Calculated properties

With TM, we obtain for the (100) surface of Mg2CdZnSe4 [I-42m] (14.8 Å film) an E$_{vac}$ − E$_{VBM}$ of 6.06 eV.